Formula, Space group, Case, Method, Remark, Result
cubic diamond (C), -, "Fe(i), net charge +1, 1 unpaired e⁻, 1E20 defects/cc, temperature 300 K, relaxation-time approx., free-carrier scattering omitted", HSE06 (partly with r²SCAN force constants) + T-matrix and Boltzmann transport, "the same calculation in r2SCAN missed its lab check on dopants that give free carriers; leaves out scattering by the defect's spin or reorientation; from a small supercell, whose images affect the defect strongly", phonon frequency f_50 at 50% of the accumulated κph 3.3 THz; phonon mean free path (MFP) at which cumulative κ reaches 50% of the total 1500 nm
β-Ga2O3, C2/m, "H on O's site, threefold (two tetrahedral Ga neighbors) O site, charge +1, no free-carrier scattering, 1e20 defects/cm³, 300 K, relaxation-time approximation", r²SCAN + T-matrix and Boltzmann transport, this method missed its lab check on dopants that give free carriers; the defect's scattering is probably a little low, phonon frequency f_50 at 50% of the accumulated κph 2.1 THz; phonon mean free path (MFP) at which cumulative κ reaches 50% of the total 87 nm
Si-I, -, "Mg(i), q = +2, defect density 1×10²⁰ cm⁻³, RTA at 300 K, without phonon-carrier scattering", PBEsol (partly with r²SCAN force constants) + T-matrix and Boltzmann transport, the same calculation in r2SCAN missed its lab check on dopants that give free carriers, phonon frequency f_50 at 50% of the accumulated κph 1.8 THz; phonon mean free path (MFP) at which cumulative κ reaches 50% of the total 1200 nm
zinc blende BP, No. 216, "W(B), q = -1, defect density 1×10²⁰ cm⁻³, RTA at 300 K, without phonon-carrier scattering", PBEsol (partly with r²SCAN force constants) + T-matrix and Boltzmann transport, "the same calculation in r2SCAN missed its lab check on dopants that give free carriers; from a small supercell, whose images affect the defect strongly", phonon frequency f_50 at 50% of the accumulated κph 6.0 THz; phonon mean free path (MFP) at which cumulative κ reaches 50% of the total 78 nm
diamond-cubic Ge, Fd-3m, "Sb on Ge's site, charge +1, no free-carrier scattering, 1e20 defects/cm³, 300 K, relaxation-time approximation", HSE06 (partly with r²SCAN force constants) + T-matrix and Boltzmann transport, the same calculation in r2SCAN missed its lab check on dopants that give free carriers, phonon frequency f_50 at 50% of the accumulated κph 1.3 THz; phonon mean free path (MFP) at which cumulative κ reaches 50% of the total 630 nm
wurtzite GaN, P63mc, "interstitial Al, charge +3, no free-carrier scattering, 1e20 defects/cm³, 300 K, relaxation-time approximation", HSE06 (partly with r²SCAN force constants) + T-matrix and Boltzmann transport, the same calculation in r2SCAN missed its lab check on dopants that give free carriers; the defect's scattering is probably a little low, phonon frequency f_50 at 50% of the accumulated κph 1.4 THz; phonon mean free path (MFP) at which cumulative κ reaches 50% of the total 1300 nm
zinc-blende GaP, F-43m, "Y on Ga's site, neutral, 1e20 defects/cm³, 300 K, relaxation-time approximation", r²SCAN + T-matrix and Boltzmann transport, this method missed its lab check, phonon frequency f_50 at 50% of the accumulated κph 1.4 THz; phonon mean free path (MFP) at which cumulative κ reaches 50% of the total 280 nm
zinc blende Ge0.5Si0.5, -, "Mg(Si), single-mode RTA at T = 300 K, ordered approximant, net defect charge -2 e, 1×10²⁶ defects/m³, e-ph scattering omitted", PBEsol (partly with r²SCAN force constants) + T-matrix and Boltzmann transport, "the same calculation in r2SCAN missed its lab check on dopants that give free carriers; the change in the bonds probably reaches beyond the atoms calculated; the real, disordered material conducts heat much less well", phonon frequency f_50 at 50% of the accumulated κph 1.2 THz; phonon mean free path (MFP) at which cumulative κ reaches 50% of the total 810 nm
cubic AlAs, -, "Ni(i), neutral defects, 1 × 10²⁰ cm⁻³, 300 K, RTA", HSE06 (partly with r²SCAN force constants) + T-matrix and Boltzmann transport, "the same calculation in r2SCAN missed its lab check; rough, as an atom is too loosely held to be harmonic", phonon frequency f_50 at 50% of the accumulated κph 1.6 THz; phonon mean free path (MFP) at which cumulative κ reaches 50% of the total 250 nm
β-Si3N4, No. 176, "vacancy on the N sublattice, 6h N site, charge +1, no free-carrier scattering, 1e20 defects/cm³, 300 K, relaxation-time approximation", PBEsol (partly with r²SCAN force constants) + T-matrix and Boltzmann transport, the same calculation in r2SCAN missed its lab check on dopants that give free carriers; the defect's scattering is probably a little low; this method makes the pure crystal's conductivity far too high; a lower structure may have been missed; this charge state may not be the stable one, phonon frequency f_50 at 50% of the accumulated κph 4.0 THz; phonon mean free path (MFP) at which cumulative κ reaches 50% of the total 88 nm
4H-SiC, P63mc, "4H polytype, 300 K, relaxation-time approximation", PBEsol (partly with r²SCAN force constants) + Boltzmann transport (3- and 4-phonon and isotope scattering), -, phonon frequency f_10 at 10% of the accumulated κph 1.5 THz; phonon frequency f_50 at 50% of the accumulated κph 4.7 THz; phonon frequency f_90 at 90% of the accumulated κph 10 THz
zinc blende AlP, -, "Mo(Al), defect density 1e20 cm-3, +1 charge state, 2 unpaired spins, 300 K, BTE-RTA, electron-phonon scattering not included", r²SCAN + T-matrix and Boltzmann transport, this method missed its lab check on dopants that give free carriers; the defect's scattering is probably a little low; leaves out scattering by the defect's spin or reorientation, phonon frequency f_50 at 50% of the accumulated κph 2.8 THz; phonon mean free path (MFP) at which cumulative κ reaches 50% of the total 91 nm
rhombohedral ZnInGaO4 (zinc indium gallium oxide), No. 160, "vanadium dopant on a zinc site, single-mode RTA at T = 300 K, ordered approximant, net defect charge +3 e, 1×10²⁶ defects/m³, e-ph scattering omitted", PBEsol (partly with r²SCAN force constants) + T-matrix and Boltzmann transport, "the same calculation in r2SCAN missed its lab check on dopants that give free carriers; the defect's scattering is probably a little low; the real, disordered material conducts heat much less well", phonon frequency f_50 at 50% of the accumulated κph 1.3 THz; phonon mean free path (MFP) at which cumulative κ reaches 50% of the total 300 nm
zinc blende InAs, No. 216, "C(As), q = -1, defect density 1×10²⁰ cm⁻³, RTA at 300 K, without phonon-carrier scattering", PBEsol (partly with r²SCAN force constants) + T-matrix and Boltzmann transport, the same calculation in r2SCAN missed its lab check on dopants that give free carriers; the defect's scattering is probably a little low; the host's gap nearly or wholly closes in this functional, phonon frequency f_50 at 50% of the accumulated κph 0.93 THz; phonon mean free path (MFP) at which cumulative κ reaches 50% of the total 340 nm
2H-AlN, -, "Cd(Al), q = -1, defect density 1×10²⁰ cm⁻³, RTA at 300 K, without phonon-carrier scattering", HSE06 (partly with r²SCAN force constants) + T-matrix and Boltzmann transport, "the same calculation in r2SCAN missed its lab check on dopants that give free carriers; the defect's scattering is probably a little low; from a small supercell, whose images affect the defect strongly", phonon frequency f_50 at 50% of the accumulated κph 6.2 THz; phonon mean free path (MFP) at which cumulative κ reaches 50% of the total 64 nm
bixbyite In2O3, No. 206, "vanadium dopant on an indium site, In(C2) site, q = +2, without phonon-carrier scattering, n_def = 1e20 cm⁻³, T = 300 K, RTA", HSE06 (partly with r²SCAN force constants) + T-matrix and Boltzmann transport, the same calculation in r2SCAN missed its lab check on dopants that give free carriers; the defect's scattering is probably a little low, phonon frequency f_50 at 50% of the accumulated κph 1.2 THz; phonon mean free path (MFP) at which cumulative κ reaches 50% of the total 150 nm
zinc blende InP, -, "vanadium dopant on an indium site, neutral defect with 2 unpaired electrons, concentration 1 × 10²⁰ cm⁻³, T = 300 K, RTA", PBEsol (partly with r²SCAN force constants) + T-matrix and Boltzmann transport, the same calculation in r2SCAN missed its lab check; leaves out scattering by the defect's spin or reorientation, phonon frequency f_50 at 50% of the accumulated κph 1.2 THz; phonon mean free path (MFP) at which cumulative κ reaches 50% of the total 520 nm
zinc-blende GaAs, F-43m, "F on As's site, neutral, F relaxed off the site, like an interstitial beside a vacancy, 1e20 defects/cm³, 300 K, relaxation-time approximation", PBEsol (partly with r²SCAN force constants) + T-matrix and Boltzmann transport, the same calculation in r2SCAN missed its lab check, phonon frequency f_50 at 50% of the accumulated κph 1.1 THz; phonon mean free path (MFP) at which cumulative κ reaches 50% of the total 270 nm
sapphire (Al2O3), -, "N(O), charge state +5, off-site N (interstitial–vacancy-like), free-carrier scattering neglected, defect concentration 1×10²⁰ cm⁻³, 300 K, RTA", HSE06 (partly with r²SCAN force constants) + T-matrix and Boltzmann transport, the same calculation in r2SCAN missed its lab check on dopants that give free carriers; the defect's scattering is probably a little low, phonon frequency f_50 at 50% of the accumulated κph 3.5 THz; phonon mean free path (MFP) at which cumulative κ reaches 50% of the total 72 nm
zinc blende BAs, -, "Mo(B), q = -1, defect density 1×10²⁰ cm⁻³, RTA at 300 K, without phonon-carrier scattering", r²SCAN + T-matrix and Boltzmann transport, this method missed its lab check on dopants that give free carriers, phonon frequency f_50 at 50% of the accumulated κph 3.5 THz; phonon mean free path (MFP) at which cumulative κ reaches 50% of the total 170 nm
rutile SnO2, -, "C(O), charge state +4, off-site C (interstitial–vacancy-like), free-carrier scattering neglected, defect concentration 1×10²⁰ cm⁻³, 300 K, RTA", HSE06 (partly with r²SCAN force constants) + T-matrix and Boltzmann transport, "the same calculation in r2SCAN missed its lab check on dopants that give free carriers; the defect's scattering is probably a little low; rough, as a distortion around the defect is nearly unstable", phonon frequency f_50 at 50% of the accumulated κph 2.7 THz; phonon mean free path (MFP) at which cumulative κ reaches 50% of the total 19 nm
cubic MgO (magnesium oxide), No. 225, "Na(Mg), q = -1, defect density 1×10²⁰ cm⁻³, RTA at 300 K, without phonon-carrier scattering", HSE06 (partly with r²SCAN force constants) + T-matrix and Boltzmann transport, the same calculation in r2SCAN missed its lab check on dopants that give free carriers; the defect's scattering is probably a little low, phonon frequency f_50 at 50% of the accumulated κph 6.2 THz; phonon mean free path (MFP) at which cumulative κ reaches 50% of the total 41 nm
cubic GaSb, -, at 300 K within the relaxation time approximation, r²SCAN + Boltzmann transport (3- and 4-phonon and isotope scattering), -, phonon frequency f_10 at 10% of the accumulated κph 0.47 THz; phonon frequency f_50 at 50% of the accumulated κph 1.2 THz; phonon frequency f_90 at 90% of the accumulated κph 2.7 THz
monoclinic HfO2, -, "B(Hf), charge state -1, off-site B (interstitial–vacancy-like), free-carrier scattering neglected, defect concentration 1×10²⁰ cm⁻³, 300 K, RTA", PBEsol (partly with r²SCAN force constants) + T-matrix and Boltzmann transport, the same calculation in r2SCAN missed its lab check on dopants that give free carriers; the defect's scattering is probably a little low; the host's anharmonic force constants fit less well than usual, phonon frequency f_50 at 50% of the accumulated κph 2.1 THz; phonon mean free path (MFP) at which cumulative κ reaches 50% of the total 33 nm